Computed values

compound	symmetry	theory	result
triclinic C₂₂H₂₀CuN₄O₆	No. 2	r2SCAN+rVV10	electron effective mass 15.00 electron masses
orthorhombic Ag1 Mg1	No. 62	r2SCAN meta-GGA	width of hyperbolic range 0.00 eV; mean interband ε2 from 800 to 2500 nm 46
triclinic C₁₂H₂₈O₄P₂Se₄	No. 2	r2SCAN+rVV10	electrons per atom (filled shells, C 2p) 3.0; band centre from the valence band top (filled shells, C 2p) -4.83 eV; electrons per atom (filled shells, H 1s) 0.7; band centre from the valence band top (filled shells, H 1s) -4.81 eV; electrons per atom (filled shells, P 3p) 1.7; band centre from the valence band top (filled shells, P 3p) -6.08 eV
monoclinic Br6 Cs1 Rb3 Tl2	No. 12	HSE06 hybrid DFT	calculated band gap 4.55 eV
monoclinic Ce1 N6 Np2 Sr3	No. 12	r2SCAN meta-GGA	hole mass (at 20° from [101]) 2.6 m_e; hole mass (along b) 2.9 m_e; hole mass (at 22° from [10−1]) 4.8 m_e
pyrite-type MgSe₂	-	r2SCAN meta-GGA	electrons per atom (filled shells, Se 4p) 4.7; band centre from the valence band top (filled shells, Se 4p) -2.56 eV
hexagonal In1 Pt1 Zr1	No. 190	r2SCAN meta-GGA	nearest neighbours (Pt–In) 2.71 Å; nearest neighbours (Zr–Pt) 2.86 Å
triclinic Mn8 Mo1 Nb3	No. 1	r2SCAN meta-GGA	nearest neighbours (Mn–Mn) 2.34 Å; nearest neighbours (Nb–Mn) 2.80 Å; nearest neighbours (Mo–Mn) 2.86 Å
monoclinic Cu4 Ni1 Zn3	No. 12	r2SCAN meta-GGA	formation energy -0.07 eV per atom
Fe2RuSi	F-43m	r2SCAN meta-GGA	bulk modulus 230 GPa
triclinic C₁₆H₁₉ClO₂S	No. 2	r2SCAN+rVV10	distance to the next valence band 0.00 eV
orthorhombic Cl1 F8 Ta1	No. 54	HSE06 hybrid DFT	calculated least direct gap 5.61 eV; calculated band gap with spin-orbit coupling 5.61 eV; calculated least direct gap with spin-orbit coupling 5.61 eV